At the ωB97X-D3(BJ) level, the transition state of the gas-phase ligand metathesis of SiHCl3 with GeH4 yielding SiH2Cl2 and GeH3Cl (on the S = 0 spin surface) shows an imaginary frequency ν‡ (absolute value) of 283 cm-1, a bond length d_Si–Ge of the additional bond between the two reacting species of 3.02 angstrom, a Mayer bond order of the additional Si–Ge bond between the two reactants of 0.17 and a Hirshfeld charge of the first reactant fragment of -0.21 e.